First-principles data

We ran r2SCAN on a threefold-coordinated Si atom with one dangling bond and three Si neighbours, near the interface between Al₂O₃ and Si(001) (0.5 Å into the Si from interface 2, the lower (001) face of Si against Al2O3, total charge +1, reaction: Si-H → bare Si + H in a nearby bond) (remark: one path at one site in one model; only H's modes are counted; the same calculation in HSE06 missed its lab check) and found that its ZPE correction to the forward barrier (H) is -0.063 eV, its zero-point energy correction to the forward activation energy, with deuterium is -0.045 eV, its zero-point energy correction to the reverse barrier for hydrogen is -0.064 eV, its ΔZPE of the reverse barrier with deuterium is -0.045 eV, its change in reaction energy due to zero-point energy, for hydrogen is 0.001 eV and its ZPE(final state) − ZPE(initial state), D isotope is 0.001 eV.